DFT-r2SCAN predicts that an aluminum atom occupying a zinc lattice site (Al_Zn) in ordered RbMg0.5Zn0.5F3 (P4/mmm) (1 of 4 replaced) has a lattice parameter along the a axis of 5.805 Å, a lattice parameter c of 4.107 Å, an average bond length at the dopant site (6 nearest neighbors) of 1.844 Å and a volume change per atom of 1.816 %.

DFT-r2SCAN predicts that a zinc atom occupying a platinum lattice site (Zn_Pt) in Cu2PtMn (P4/mmm) (1 of 8 replaced) has a lattice parameter along the a axis of 3.768 Å, a lattice parameter c of 3.728 Å, an average bond length at the dopant site (12 nearest neighbors) of 2.648 Å and a volume change per atom of -0.253 %.

DFT-r2SCAN predicts that a zinc atom occupying an aluminum lattice site (Zn_Al) (site 2 of 8) in Al12NbZr3 (P4mm) (1 of 24 replaced) has a lattice parameter along the a axis of 3.973 Å, a lattice parameter c of 17.05 Å, an average bond length at the dopant site (12 nearest neighbors) of 2.837 Å and a volume change per atom of -0.133 %.

DFT-r2SCAN gives Ag2Au5Mg (C2/m) a lattice parameter along the a axis of 5.790 Å, a b-axis length of 5.794 Å and a lattice parameter c of 8.744 Å.

DFT-r2SCAN predicts that SnBi2PbO6 (R-3) has a lattice parameter along the a axis of 6.283 Å and a lattice parameter c of 14.36 Å.

DFT-r2SCAN gives an aluminum atom occupying a mercury lattice site (Al_Hg) in Ga2HgS2Se2 (P1) (1 of 5 replaced) a lattice parameter along the a axis of 5.669 Å, a b-axis length of 5.705 Å, a lattice parameter c of 6.596 Å, an average bond length at the dopant site (4 nearest neighbors) of 2.371 Å and a volume change per atom of -0.184 %.

DFT-HSE06 predicts that O substituting for F in Rb2ZrF6 (P-3m1) (1 in 18) has a lattice parameter along the a axis of 6.239 Å, a lattice parameter c of 4.896 Å, an avg. dopant–NN distance of 2.103 Å and a volume change per atom of 1.035 %.

DFT-PBEsol gives a (010) slab of Hf2S3 (roughly 11 angstroms thick) a lattice parameter along the a axis of 6.119 Å, a b-axis length of 6.220 Å, a mean nearest-neighbour distance of 2.468 Å and a thickness t measured between outermost atomic centres of 9.015 Å.

DFT-r2SCAN gives a molybdenum atom occupying a niobium lattice site (Mo_Nb) (site 2 of 2) in MgGeNb2O8 (Cm) (1 of 8 replaced) a lattice parameter along the a axis of 12.43 Å, a b-axis length of 3.825 Å, a lattice parameter c of 6.577 Å, an average bond length at the dopant site (6 nearest neighbors) of 1.986 Å and a volume change per atom of -0.217 %.

DFT-r2SCAN gives a silver atom occupying a rhodium lattice site (Ag_Rh) (site 4 of 5) in Rh10GeAs4 (C2/m) (1 of 30 replaced) a lattice parameter along the a axis of 6.980 Å, a b-axis length of 4.029 Å, a lattice parameter c of 16.65 Å, an average bond length at the dopant site (4 nearest neighbors) of 2.614 Å and a volume change per atom of 0.567 %.

DFT-r2SCAN gives Sb substituting for Te in LaYO2Te (I4mm) (1 in 5) a lattice parameter along the a axis of 4.014 Å, a lattice parameter c of 13.00 Å, an average bond length at the dopant site (22 nearest neighbors) of 3.801 Å and a volume change per atom of 0.686 %.

HSE06+D3 gives PtHfS3Se (Pm) a lattice parameter along the a axis of 6.018 Å, a b-axis length of 3.603 Å, a lattice parameter c of 5.981 Å, a density ρ of 7.038 g/cm³, a mean nearest-neighbour distance of 2.423 Å and an angle β between the conventional lattice vectors a and c of 93.12 degrees.

DFT-r2SCAN predicts that Ca2Pd6Sb3 (P31m) has a lattice parameter along the a axis of 7.677 Å and a lattice parameter c of 4.521 Å.

DFT-PBEsol gives P substituting for C (next to 1 H) in ZnC4H2O4 (C2/c) (4.17% P) a lattice parameter along the a axis of 7.136 Å, a b-axis length of 6.594 Å, a lattice parameter c of 13.53 Å, an avg. dopant–NN distance of 1.423 Å and a volume change per atom of 1.297 %.

DFT-r2SCAN predicts that a phosphorus atom occupying a tellurium lattice site (P_Te) (site 4 of 4) in ordered Hg0.125Zn0.875S0.5Te0.5 (P3m1) (1 of 12 replaced) has a lattice parameter along the a axis of 4.063 Å, a lattice parameter c of 27.12 Å, an average bond length at the dopant site (4 nearest neighbors) of 2.295 Å and a volume change per atom of -1.866 %.

DFT-r2SCAN gives Ti3Hf4C3N4 (R3m) a lattice parameter along the a axis of 3.162 Å and a lattice parameter c of 53.80 Å.